At the r²SCAN level, CoNi2Zn in P4/mmm shows a theoretical density of 9.02 g/cm^3, an E_hull (compound itself excluded from the hull) of 42 meV/atom, a cohesive energy of 3.97 eV atom⁻¹ and a DOS at E_F of 0.52 per eV per atom.

At the r²SCAN level, KNaCaLu4O8 in P21/m shows a theoretical density of 6.70 g/cm^3, an E_hull (compound itself excluded from the hull) of 45 meV/atom and a cohesive energy of 6.23 eV atom⁻¹.

At the r²SCAN+rVV10 level, VGaAl2 in I-4m2 shows a theoretical density of 5.11 g/cm^3, an E_hull (compound itself excluded from the hull) of 8 meV/atom, a cohesive energy of 4.17 eV atom⁻¹ and a DOS at E_F of 0.17 per eV per atom.

At the r²SCAN level, KAu5 in P6/mmm shows a theoretical density of 13.25 g/cm^3, an E_hull (compound itself excluded from the hull) of -43 meV/atom, a cohesive energy of 3.24 eV atom⁻¹ and a DOS at E_F of 0.22 per eV per atom.